Simulation summary

crystal & space group & case & functional & remark & ²⁹Si isotropic hyperfine coupling constant [MHz] & ²⁹Si anisotropic hyperfine parameter b (with A∥ = a + 2b) [MHz] \\
\hline
Si & - & N$_{i}$ center, charge 0, spin 1/2, about Cs symmetry, nucleus: Si with 4 Si at 2.36 to 2.45 Å, 5.66 Å from the atom with the most spin & DD-PBE0 on HSE06 geometries & the isotropic part lacks core polarization & -86.4 & -6.29 \\
4H-SiC & - & H$_{i}$–P$_{C}$ complex, 4H polytype, charge +1, spin 1/2, on the hexagonal site of C, about Cs symmetry, nucleus: Si with 3 C at 1.85 to 1.86 Å and 1 P at 2.18 Å, 3.88 Å from the atom with the most spin & DD-PBE0 on HSE06 geometries & this charge is never the stable one; the isotropic part lacks core polarization & -72.8 & -17.0 \\
beta-Si$_3$N$_4$ & - & V$_{Si}$ center, charge -3, spin 1/2, about Cs symmetry, nucleus: Si with 4 N at 1.66 to 1.74 Å, 1.66 Å from the atom with the most spin & HSE06 & the isotropic part lacks core polarization & 26.9 & -1.83 \\
α-quartz SiO$_2$ & - & O$_{i}$–O$_{i}$ complex, charge +1, spin 1/2, about C2 symmetry, nucleus: Si with 4 O at 1.60 to 1.64 Å, 2.75 Å from the atom with the most spin, mean of 2 alike & r2SCAN on HSE06 geometries & the isotropic part lacks core polarization & -0.58 & -0.54 \\
zinc-blende SiGe & F-43m & B on Ge's site next to a vacancy of Si, an ordered alloy, charge -1, spin 1, about C3v symmetry, nucleus: Si with 4 Ge at 2.40 to 2.42 Å, 2.42 Å from the atom with the most spin, mean of 6 alike & PBEsol on HSE06 geometries & the ground state is unsure; the isotropic part lacks core polarization & -13.1 & -2.84 \\
Si$_2$N$_2$O & No. 36 & Cu$_{Si}$ center, charge +1, spin 2, about C1 symmetry, nucleus: Si with 1 O at 1.61 Å and 3 N at 1.71 to 1.74 Å, 3.19 Å from the atom with the most spin & r2SCAN on HSE06 geometries & the isotropic part lacks core polarization & 7.84 & 0.16 \\